1. clean monoclinic HfO2(-111) surface, C atom (in CHO2; bonded to H and 2 O) of reacted HCOOH (split into CHO2 (on Hf) and H (on O)), coverage 0.76 per nm²: r2SCAN ΔSCF on r2SCAN+rVV10 geometries (remark: not checked against measurements; other products may be lower) initial-state part of the C 1s shift (relative to C bonded to H and 2 O in gaseous HCOOH) 0.62 eV
2. bare, unpassivated (110) InP, C atom (bonded to O and 2 C; one of 2 alike) of intact adsorbed acetylacetone (enol), coverage 0.68 per nm²: r2SCAN ΔSCF on r2SCAN+rVV10 geometries (remark: not checked against measurements) initial-state part of the C 1s shift (relative to C bonded to O and 2 C in gaseous Hacac, 1.25, 1.43 and 1.50 Å from its heavy neighbours) 1.57 eV
3. bare, unpassivated (100) TiN, C atom (bonded to 3 H and N; one of 2 alike) of intact adsorbed 1,3-dimethylimidazol-2-ylidene, coverage 0.86 per nm²: r2SCAN ΔSCF on r2SCAN+rVV10 geometries (remark: not checked against measurements) initial-state part of the C 1s shift (relative to C bonded to 3 H and N in gaseous IMe, after adding the adsorbate-free surface's work function) 1.06 eV
4. α-cristobalite SiO2(101) with 4.9 single silanols per nm², C atom (in C2HO3Ru; bonded to O and Ru; one of 2 alike) of the adsorbed product of the step O-Ru(C5H5)(CO)2* + H2O → O-Ru(OH)(CO)2* + CpH (earlier: RuCpEt(CO)2 binds at O-H and loses Et as C2H6), coverage 0.61 per nm²: r2SCAN ΔSCF on r2SCAN+rVV10 geometries (remark: not checked against measurements; the product may have lower forms) initial-state part of the C 1s shift (relative to C bonded to O and Ru in gaseous RuCpEt(CO)2) 1.59 eV
5. Ru(0001)-(2×2) with 0.25 ML of O in hcp sites, C atom (in C14H17Ru; bonded to 3 C and Ru; one of 2 alike) of the adsorbed product of the step Ru(EtCp)2 → C14H17Ru* + H* (Ru(EtCp)2 dissociates at a C-H bond of an ethyl's CH3), coverage 0.99 per nm²: r2SCAN ΔSCF on r2SCAN+rVV10 geometries (remark: not checked against measurements; the product may have lower forms) initial-state part of the C 1s shift (relative to C bonded to 3 C and Ru in gaseous Ru(EtCp)2, after adding the adsorbate-free surface's work function) 1.41 eV
6. amorphous Al2O3 with 7.2 OH per nm², C atom (bonded to H, N and C; one of 2 alike) of intact adsorbed pyridine, coverage 0.90 per nm²: r2SCAN ΔSCF on r2SCAN+rVV10 geometries (remark: not checked against measurements; one small patch, and a learned potential made the glass; the surface is metastable, as it has a lower form) initial-state part of the C 1s shift (relative to C bonded to H, N and C in gaseous pyridine) 1.23 eV
7. InGaZnO4 (amorphous, bare surface), C atom (in a molecule with no bond to the surface; bonded to H and 3 F) of intact adsorbed CHF3, coverage 0.86 per nm²: r2SCAN ΔSCF on r2SCAN+rVV10 geometries (remark: not checked against measurements; one small patch, and a learned potential made the glass) initial-state part of the C 1s shift (relative to C bonded to H and 3 F in gaseous CHF3) 0.80 eV
8. bare Co(0001), C atom (in C3H7ClSi; bonded to 3 H and C) of reacted Si(nPr)Cl3 (split into C3H7ClSi (on Co) and 2 × Cl (on Co)), coverage 1.19 per nm²: r2SCAN ΔSCF on r2SCAN+rVV10 geometries (remark: not checked against measurements; other products may be lower) initial-state part of the C 1s shift (relative to C bonded to 3 H and C in gaseous Si(nPr)Cl3, after adding the adsorbate-free surface's work function) 0.31 eV
9. model 4 of a 4H-SiC slab with SiO2-covered polar surfaces, C atom (bonded to 1 C at 1.53 Å and 3 Si at 1.90 to 1.93 Å; 1.2 Å from the defect's centre; 1.3 Å into the 4H-SiC from the interface at the Si face (0001) of 4H-SiC) at a regular C-C bond with added H (charge 0; spin moment 1 μB; 1.0 Å into the 4H-SiC from the interface at the Si face (0001) of 4H-SiC) in a stack: PBEsol ΔSCF on HSE06 geometries (remark: atoms' shifts narrowly missed their lab check; one small model of the interface; the passivant doesn't stay bonded at the defect; the named bond stays whole, and another breaks) initial-state contribution to the C 1s core-level shift relative to the same atom without the defect 0.01 eV, screening part of the defect-induced C 1s core-level shift (same atom, with vs. without the defect) 0.08 eV
10. Si(100)-(2×1), with one H on each dimer atom, C atom (in C5H13AlO; bonded to H, O and 2 C) of reacted AlMe2(OiPr) (inserted into a surface Si-Si bond), coverage 0.85 per nm²: r2SCAN ΔSCF on r2SCAN+rVV10 geometries (remark: not checked against measurements; other products may be lower) initial-state part of the C 1s shift (relative to C bonded to H, O and 2 C in gaseous AlMe2(OiPr)) 1.50 eV
11. bare CoSi2(111) slab whose topmost trilayer is Si–Co–Si, C atom (bonded to 3 H and C; one of 2 alike) of intact adsorbed iPrOH, coverage 0.91 per nm²: r2SCAN ΔSCF on r2SCAN+rVV10 geometries (remark: not checked against measurements) initial-state part of the C 1s shift (relative to C bonded to 3 H and C in gaseous iPrOH, after adding the adsorbate-free surface's work function) 1.82 eV
12. uncovered (110) face of molybdenum, C atom (in C8H10O2Ru; bonded to 3 H and C; one of 2 alike) of the adsorbed product of the step Ru(dmbd)(CO)3 → Ru(dmbd)(CO)2* + CO* (dmbd = 2,3-dimethylbutadiene), coverage 0.89 per nm²: r2SCAN ΔSCF on r2SCAN+rVV10 geometries (remark: not checked against measurements; the product may have lower forms) initial-state part of the C 1s shift (relative to C bonded to 3 H and C in gaseous Ru(dmbd)(CO)3, after adding the adsorbate-free surface's work function) 0.15 eV
13. β-Si3N4(0001) with 6.0 NH2 and 6.0 NH per nm², C atom (bonded to 3 F and C; C-F 1.32 to 1.36 Å, C-C 1.55 Å) of intact adsorbed hexafluoroacetylacetone (enol), coverage 0.67 per nm²: r2SCAN ΔSCF on r2SCAN+rVV10 geometries (remark: not checked against measurements; at best metastable, as a reacted form is lower) initial-state part of the C 1s shift (relative to C bonded to 3 F and C in gaseous Hhfac, 1.34, 1.34, 1.34 and 1.52 Å from its heavy neighbours) -2.01 eV
14. pristine (010) facet of Pnma NiSi (smallest lattice constant b), C atom (bonded to 3 H and Pt; C-Pt 2.11 Å) of intact adsorbed Pt(MeCp)Me3, coverage 0.89 per nm²: r2SCAN ΔSCF on r2SCAN+rVV10 geometries (remark: not checked against measurements; the thin slab distorts; the surface is metastable, as it has a lower form; partly dissociated, with a bond stretched by over 18%; at best metastable, as a reacted form is lower) initial-state part of the C 1s shift (relative to C bonded to 3 H and Pt in gaseous Pt(MeCp)Me3, after adding the adsorbate-free surface's work function) 0.52 eV
15. bare W(110), C atom (in C2H5Al; bonded to 3 H and C) of reacted AlEt3 (split into C2H5Al (on W) and 2 × C2H5 (on W)), coverage 0.88 per nm²: r2SCAN ΔSCF on r2SCAN+rVV10 geometries (remark: not checked against measurements; other products may be lower) initial-state part of the C 1s shift (relative to C bonded to 3 H and C in gaseous AlEt3, after adding the adsorbate-free surface's work function) 1.25 eV
16. bare Ge(100) slab with p(2×2) dimer buckling, C atom (bonded to 2 C and N) of intact adsorbed aniline, coverage 0.78 per nm²: r2SCAN ΔSCF on r2SCAN+rVV10 geometries (remark: not checked against measurements) initial-state part of the C 1s shift (relative to C bonded to N and 2 C in gaseous aniline) 1.73 eV
17. hydroxylated h-La2O3(0001) with 10.0 OH nm⁻², C atom (in C6H18HfN3; bonded to 3 H and N; one of 6 alike) of the adsorbed product of the step O-H* + Hf(NMe2)4 → O-Hf(NMe2)3* + HNMe2, coverage 0.83 per nm²: r2SCAN ΔSCF on r2SCAN+rVV10 geometries (remark: not checked against measurements; one of several forms of this termination; the surface is metastable, as it has a lower form; the product may have lower forms) initial-state C 1s binding energy shift (vs. C bound to 3 H and N in gaseous TDMAH) -1.07 eV
18. bare, unpassivated (10-10) GaN, C atom (in C5H7O2; bonded to O and 2 C; one of 2 alike) of reacted acetylacetone (enol) (split into C5H7O2 (on Ga) and H (on N)), coverage 1.01 per nm²: r2SCAN ΔSCF on r2SCAN+rVV10 geometries (remark: not checked against measurements; other products may be lower) initial-state part of the C 1s shift (relative to C bonded to O and 2 C in gaseous Hacac, 1.31, 1.38 and 1.49 Å from its heavy neighbours) 0.71 eV
19. Ir(111)-(2×2) with 0.25 ML of O in fcc sites, C atom (in C3H5O; bonded to 3 H and C) of reacted EtCOOH (split into C3H5O (on Ir and O) and OH (on Ir)), coverage 0.98 per nm²: r2SCAN ΔSCF on r2SCAN+rVV10 geometries (remark: not checked against measurements; other products may be lower) initial-state part of the C 1s shift (relative to C bonded to 3 H and C in gaseous EtCOOH, after adding the adsorbate-free surface's work function) 0.56 eV
20. monoclinic gallium(III) oxide, pair made of O-site C and an O-site vacancy, charge 0, on the Ga site with 4 O at 1.84 to 1.87 Å, the O site with 3 Ga at 1.84 to 1.94 Å and the O site with 4 Ga at 1.87 to 2.07 Å, atom: C with 4 Ga at 1.92 to 1.96 Å, part of the defect: r2SCAN ΔSCF (remark: such values missed their lab check) initial-state term of ΔEB(C 1s) (reference: interstitial C, defect charge +4) -9.28 eV